## tetragonal Nb4N3 (space group I4/mmm, No. 139), Si solute, chemical potentials bounded by the elemental phases or spontaneous vacancy formation, competing compounds not considered
RPBE on r2SCAN geometries results
remark: the same calculation in r2SCAN missed its lab check
equilibrium activation energy of diffusion by Nb vacancies, from its most stable site (Nb-rich): 4.49 eV
equilibrium activation energy of diffusion by Nb vacancies, from its most stable site (N-rich): 3.03 eV

## hexagonal niobium disilicide (NbSi2) (space group P6_222, No. 180), Rh solute, chemical potentials bounded by the elemental phases or spontaneous vacancy formation, competing compounds not considered
RPBE on r2SCAN geometries results
remark: the same calculation in r2SCAN missed its lab check; this route is in doubt
equilibrium activation energy of diffusion by Nb vacancies, from its most stable site (Nb-rich): 8.62 eV
equilibrium activation energy of diffusion by Nb vacancies, from its most stable site (Si-rich): 6.36 eV

## cubic niobium monocarbide (NbC) (space group Fm-3m, No. 225), Pt solute, chemical potentials bounded by the elemental phases or spontaneous vacancy formation, competing compounds not considered
r2SCAN results
remark: this method missed its lab check; this route is in doubt
equilibrium activation energy of diffusion by Nb vacancies, from its most stable site (Nb-rich): 7.23 eV
equilibrium activation energy of diffusion by C vacancies, from its most stable site (Nb-rich): 3.15 eV
equilibrium activation energy of diffusion by Nb vacancies, from its most stable site (C-rich): 7.04 eV
equilibrium activation energy of diffusion by C vacancies, from its most stable site (C-rich): 3.21 eV

## hexagonal niobium mononitride (NbN) (space group P-6m2, No. 187), Be solute, chemical potentials bounded by the elemental phases or spontaneous vacancy formation, competing compounds not considered
RPBE on r2SCAN geometries results
remark: the same calculation in r2SCAN missed its lab check
equilibrium activation energy of diffusion by Nb vacancies, from its most stable site (Nb-rich): 5.42 eV
equilibrium activation energy of diffusion by N vacancies, from its most stable site (Nb-rich): 5.41 eV
equilibrium activation energy of diffusion by Nb vacancies, from its most stable site (N-rich): 2.48 eV
equilibrium activation energy of diffusion by N vacancies, from its most stable site (N-rich): 10.11 eV

## trigonal diniobium nitride (Nb2N) (space group P-31m, No. 162), Os solute, chemical potentials bounded by the elemental phases or spontaneous vacancy formation, competing compounds not considered
RPBE on r2SCAN geometries results
remark: the same calculation in r2SCAN missed its lab check
equilibrium activation energy of diffusion by Nb vacancies, from its most stable site (Nb-rich): 5.09 eV
equilibrium activation energy of diffusion by Nb vacancies, from its most stable site (N-rich): 3.87 eV